crystal  case  method  remark  result
N on O's site in amorphous In-Ga oxide (In:Ga = 1:2)  at an O site originally bonded to Ga at 1.94 Å, Ga at 1.97 Å, In at 2.19 Å  DD-PBE0  a learned potential made the glass; not checked against measurements, and a related check on crystals missed; one site in one model  charge-state transition level (+1/-1) under the CBM 1.41 eV; charge-state transition level (+1/-1) referenced to the VBM 2.58 eV
an O vacancy in amorphous InGaZnO4 of low density (4.75 g/cm³)  168-atom sample no. 4  HISS  a learned potential made the glass; not checked against measurements; corrected for the glass's own relaxation  +2/0 transition level depth below the conduction band edge, from the global-minimum site of each charge state 0.35 eV
oxygen vacancy in amorphous mixed Ga–Zn oxide, metal ratio Ga:Zn = 1:2  average over 4 sites, each O site surrounded by 2 Ga + 1 Zn  DFT-HSE06  a learned potential made the glass; not checked against measurements; the RPA puts such levels lower in energy  charge-state transition level (+2/0) under the CBM 0.01 eV; energy of the conduction band minimum relative to the (+2/0) transition level, after any downhill hop at each charge 0.02 eV; trap depth of ε(+2/0) below the CBM, no hop between the two charge states 0.48 eV
oxygen interstitial (O_i) in a-In-Ga-Zn-O with In:Ga:Zn = 4:1:1  at a site where it rests at charge 0 as a peroxide ion, with O bonded to Zn at 2.08 Å, In at 2.16 Å, and O bonded to In at 2.18 Å, In at 2.31 Å, Zn at 2.36 Å  DD-PBE0  a learned potential made the glass; not checked against measurements, and a related check on crystals missed; one site in one model  charge-state transition level (0/-2) under the CBM 0.81 eV; charge-state transition level (0/-2) referenced to the VBM 2.15 eV
oxygen vacancy in amorphous mixed In–Ga oxide, metal ratio In:Ga = 1:1  180-atom supercell, sample 2  HISS  a learned potential made the glass; not checked against measurements; corrected for the glass's own relaxation  +2/0 transition level depth below the conduction band edge, from the global-minimum site of each charge state 0.19 eV
oxygen interstitial (O_i) in amorphous In-Ga oxide with In:Ga = 1:5  at a site where it rests at charge 0 as a peroxide ion, with O bonded to Ga at 1.88 Å, In at 2.13 Å, and O bonded to Ga at 1.86 Å  HSE06 (relaxed in HSE06)  a learned potential made the glass; not checked against measurements, and a related check on crystals missed; one site in one model  charge-state transition level (0/-1) under the CBM 0.94 eV; charge-state transition level (0/-1) referenced to the VBM 2.22 eV
self-trapped holes (a peroxide at charge +2) in amorphous In-Ga-Zn oxide (In:Ga:Zn = 2:1:1)  on atoms within a few Å of an O site at the top of the valence band, originally bonded to Zn at 1.92 Å, Zn at 1.98 Å, Zn at 2.09 Å, In at 2.13 Å  DFT-r2SCAN  a learned potential made the glass; not checked against measurements, and a related check on crystals missed; a single hole may be bound too weakly; one site in one model; the holes would rather be in the valence band  charge-state transition level (+1/0) under the CBM 1.53 eV; charge-state transition level (+1/0) referenced to the VBM -0.18 eV
hydrogen interstitial (H_i) in amorphous In-Zn oxide with In:Zn = 5:1  site-averaged  DFT-HSE06  a learned potential made the glass; not checked against measurements; the RPA puts such levels lower in energy; some of its traps are shallow in r2SCAN, and may ionise in a larger cell  charge-state transition level (+1/-1) under the CBM -1.15 eV; energy of the conduction band minimum relative to the (+1/-1) transition level, after any downhill hop at each charge -1.17 eV
O-site F dopant in amorphous InGaZnO (In/Ga/Zn = 5/1/3)  O site originally coordinated by Ga (1.85 Å) and two Zn (1.94 and 1.95 Å)  DFT-HSE06  a learned potential made the glass; not checked against measurements; one site in one model  charge-state transition level (+1/-1) under the CBM -0.61 eV
Cl on O's site in amorphous In-Ga-Zn oxide (In:Ga:Zn = 1:3:2)  at an O site originally bonded to Ga at 1.89 Å, Zn at 1.99 Å, Zn at 1.99 Å, Zn at 2.00 Å  DD-PBE0  a learned potential made the glass; not checked against measurements; one site in one model; the ion has left its site, so it's more like an interstitial near a neutral vacancy; includes a lasting rearrangement of the glass  charge-state transition level (+1/-1) under the CBM -0.27 eV
oxygen interstitial (O_i) in amorphous In-Zn oxide with In:Zn = 1:2  site-averaged  HSE06 (relaxed in HSE06)  a learned potential made the glass; not checked against measurements, and a related check on crystals missed; the RPA puts such levels lower in energy  charge-state transition level (0/-2) under the CBM 0.68 eV
interstitial H in amorphous In-Ga-Zn oxide (In:Ga:Zn = 2:3:1)  mean over sites  DD-PBE0  a learned potential made the glass; not checked against measurements  conduction band minimum minus the (+1/-1) transition level (hydride centers only at charge -1) -0.41 eV
an O vacancy holding two H in amorphous In-Ga-Zn oxide (In:Ga:Zn = 1:1:2)  mean over sites  DFT-r2SCAN  a learned potential made the glass; not checked against measurements; the RPA puts such levels lower in energy  charge-state transition level (+2/0) under the CBM -0.57 eV; energy of the conduction band minimum relative to the (+2/0) transition level, after any downhill hop at each charge -0.49 eV
O-site F dopant in amorphous InGaZnO (In/Ga/Zn = 1/2/1)  in place of an O atom that had two Ga neighbors at 1.85 and 1.86 Å and one In neighbor at 2.22 Å  DD-PBE0  a learned potential made the glass; not checked against measurements; one site in one model  charge-state transition level (+1/-1) under the CBM -0.13 eV
F on O's site in amorphous In-Ga-Zn oxide (In:Ga:Zn = 2:1:2)  at an O site originally bonded to Zn at 2.01 Å, In at 2.08 Å, In at 2.19 Å, In at 2.24 Å  DFT-r2SCAN  a learned potential made the glass; not checked against measurements; one site in one model; the ion has left its site, so it's more like an interstitial near a neutral vacancy  charge-state transition level (+1/-1) under the CBM -0.78 eV
one F atom replacing one O atom in amorphous In-Zn oxide (In:Zn atomic ratio 1:5)  site-averaged  DFT-r2SCAN  a learned potential made the glass; not checked against measurements; some of its traps are shallow in r2SCAN, and may ionise in a larger cell  charge-state transition level (+1/-1) under the CBM -1.10 eV